Crystal	System	Functional	Remark	Photon energy at which the O K-edge absorption cross section first reaches 0.25 Mb [eV]	O K-edge XAS centroid (528–548 eV) [eV]	Position of the 1st of 2 absorption peaks at the O K edge [eV]	Energy position of oxygen K-edge XANES peak 2 of 2 [eV]
a-InGaZnO4 at a low density of 4.75 g/cm³	O atom (neighbours Ga at 1.87 Å (which has 5 O), Ga at 1.87 Å (4 O), Ga at 1.96 Å (5 O)), quenched sample no. 7, free of defects, convolved with a 1 eV broadening function, energies calibrated on the observed peak of ZnO	LAK with a full core hole on r2SCAN geometries	such values missed their lab check; a learned potential made the glass	533.27	538.76	535.0	537.5